Calculated properties

1. GaAlSb₂ (R3m, no. 160), biaxial ε∥ = -1.2%, (0001) plane: PBEsol wavenumber of the lowest-lying optical phonon at the Brillouin zone centre (negative if imaginary) 43.81 cm-1
2. Cd2HgS3 (P3m1): PET-OMAD-S (machine-learned potential) wavenumber of the lowest-lying optical phonon at the Brillouin zone centre (negative if imaginary) 26.71 cm-1
3. Li₂VNbO₆ (R3̄, no. 148): PBEsol wavenumber of the lowest-lying optical phonon at the Brillouin zone centre (negative if imaginary) -324.3 cm-1
4. InAl₂Sb₃ (I4̄m2, no. 119), cell parameters taken from GaAl₂Sb₃: r²SCAN wavenumber of the lowest-lying optical phonon at the Brillouin zone centre (negative if imaginary) 44.03 cm-1
5. NaAg₃Cl₄ (P4̄3m, no. 215): PET-OMat-S (machine-learned potential) wavenumber of the lowest-lying optical phonon at the Brillouin zone centre (negative if imaginary) 23.51 cm-1
6. MnB₂ (P6/mmm, no. 191), cell parameters taken from TiB₂: MACE-MPA-0 (machine-learned potential) wavenumber of the lowest-lying optical phonon at the Brillouin zone centre (negative if imaginary) 294.1 cm-1
7. TaNbSb₂O₁₀ (Pm, no. 6): PET-OMAD-S (machine-learned potential) wavenumber of the lowest-lying optical phonon at the Brillouin zone centre (negative if imaginary) -74.52 cm-1
8. SnGeSi4 (Imm2): PET-OMat-S (machine-learned potential) wavenumber of the lowest-lying optical phonon at the Brillouin zone centre (negative if imaginary) 76.94 cm-1
9. ZrNb₃Si₄ (Pmm2, no. 25): PET-OMat-S (machine-learned potential) wavenumber of the lowest-lying optical phonon at the Brillouin zone centre (negative if imaginary) -71.74 cm-1
10. SiC (P6₃/mmc, no. 194), P = 8 GPa: vdW-DF2 wavenumber of the lowest-lying optical phonon at the Brillouin zone centre (negative if imaginary) 40.32 cm-1
11. Pb₅Si₃ (R3m, no. 160): PET-OMat-S (machine-learned potential) wavenumber of the lowest-lying optical phonon at the Brillouin zone centre (negative if imaginary) -26.16 cm-1
12. Cu₃In₂ScO₆ (P3̄m1, no. 164): MACE-MPA-0 (machine-learned potential) wavenumber of the lowest-lying optical phonon at the Brillouin zone centre (negative if imaginary) 27.07 cm-1
13. hexagonal ZnS, biaxial ε∥ = +2%, (0001) plane: Stillinger-Weber (force field) wavenumber of the lowest-lying optical phonon at the Brillouin zone centre (negative if imaginary) 88.21 cm-1
14. ZrSeTe, sheet: PBEsol wavenumber of the lowest-lying optical phonon at the Brillouin zone centre (negative if imaginary) 94.64 cm-1
15. Cs₃BrI₂ (P4/mmm, no. 123), biaxial ε∥ = +0.5%, (001) plane: LDA wavenumber of the lowest-lying optical phonon at the Brillouin zone centre (negative if imaginary) 31.28 cm-1
16. LiZnP (F-43m): PBEsol wavenumber of the lowest-lying optical phonon at the Brillouin zone centre (negative if imaginary) 236.0 cm-1, average ε∞ 9.997, direction-averaged n(0) 3.162, Δn (ne − no) 0.000